First-principles data

rev-vdW-DF2 run on PbSe₂ in I4/mcm finished: ΔHf = -0.3 eV/atom
DFT (r2SCAN) run on Y₉Ru₂Cu₄ in P1̄ finished: ΔHf = -0.2 eV/atom
DFT (r2SCAN) run on Tl₄GeO₄ in I4₁/a finished: ΔHf = -1.1 eV/atom
r²SCAN+rVV10 run on CaPd₅ in P6/mmm finished: ΔHf = -0.3 eV/atom
r²SCAN+rVV10 run on In₃P₂SBr in Pmn2₁ finished: ΔHf = -0.5 eV/atom
DFT (r2SCAN) run on Sc₃Ga₃Al₂O₁₂ in Ia3̄d finished: ΔHf = -3.0 eV/atom
DFT (r2SCAN) run on TcRh₃ in R3̄m finished: ΔHf = -0.1 eV/atom
r²SCAN+rVV10 run on RaBaNH in R-3m finished: ΔHf = -0.6 eV/atom
r²SCAN+rVV10 run on rock-salt YP in Fm-3m finished: ΔHf = -1.9 eV/atom [expt.: formation enthalpy = -73.7 kcal/mol, or -1.6 eV/atom (NaCl type)]
DFT (r2SCAN) run on GdTi₃H₈ in Pm3̄m finished: ΔHf = -0.5 eV/atom
r²SCAN+rVV10 run on InOI in Pmmn finished: ΔHf = -1.3 eV/atom
DFT (r2SCAN) run on Li2IrGa in F-43m finished: ΔHf = -0.4 eV/atom
DFT (r2SCAN) run on Ga₂O₃ in Cc finished: ΔHf = -2.0 eV/atom [expt.: Ga2O3 (monoclinic, C2/m): formation enthalpy = -1089.1 kJ/mol (298 K)]
DFT (r2SCAN) run on Ca₄CdO₅ in P4/nmm finished: ΔHf = -2.8 eV/atom
r²SCAN+rVV10 run on InIO4 in Cmcm finished: ΔHf = -1.0 eV/atom
DFT (r2SCAN) run on ordered SrMg₁.₅Zn₀.₅ in P6₃/mmc finished: ΔHf = -0.1 eV/atom